Calculated properties

Task: estimate the r2SCAN on r2SCAN+rVV10 geometries result for an S atom (bonded to H and C, and to Cu of the surface) of intact adsorbed EtSH on bare Cu(111) (coverage 1.14 per nm²).
Answer: S Bader charge (ground state) -0.01 e, Bader atomic charge q(S) in the core-hole final state, hole charge counted -0.13 e and screening electrons gained by the adsorbate with the core hole (Bader count, which overstates charge transfer) 0.61

Task: estimate the r2SCAN (VASP) result for sulfur on an antimony site at an antiphase domain boundary lying on (110) in gallium(III) antimonide (F-43m) (in the q = +1 charge state).
Answer: Bader charge on S at the site closest to the fault plane -0.8 e, d<sub>min</sub>(S–Ga) at the site closest to the fault plane 2.550 Å, off-site shift Δr(S) at the site closest to the fault 0.08 Å, Bader charge on S in the bulk-like region far from the fault -0.9 e, d<sub>min</sub>(S–Ga) far from the fault 2.534 Å and distance of the S atom from its ideal site in the bulk-like region far from the fault 0.01 Å